Computed values

- La4GeTeSe2 in P2/m: r²SCAN+rVV10 formation energy -1.9 eV per atom
- Zr2CoB6 in Pbam, orthorhombic: r²SCAN formation energy -0.8 eV per atom
- La2NiCu3As4 in P-4m2, tetragonal: r²SCAN formation energy -0.8 eV per atom
- KCdVBr6 in C2/c, monoclinic: r²SCAN+U+rVV10 formation energy -1.2 eV per atom
- KTl3U2S6 in C2/m, monoclinic: r²SCAN+rVV10 formation energy -1.3 eV per atom
- PaSe2BrCl in P-1, triclinic: r²SCAN+rVV10 formation energy -1.5 eV per atom
- C18H18FNO in P-1, triclinic: r²SCAN+rVV10 formation energy -0.1 eV per atom
- PbEu2SnTe4 in P4/mmm, tetragonal: r²SCAN+rVV10 formation energy -1.2 eV per atom
- Ni4AuAl3 in P4/mmm, tetragonal: r²SCAN formation energy -0.5 eV per atom
- Rb2TaBr5Cl in I4mm, tetragonal: r²SCAN+rVV10 formation energy -1.6 eV per atom
- SrAu3Ge in P4/nmm: r²SCAN formation energy -0.6 eV per atom
- NiRh3Zn2 in Cmmm, orthorhombic: r²SCAN formation energy -0.3 eV per atom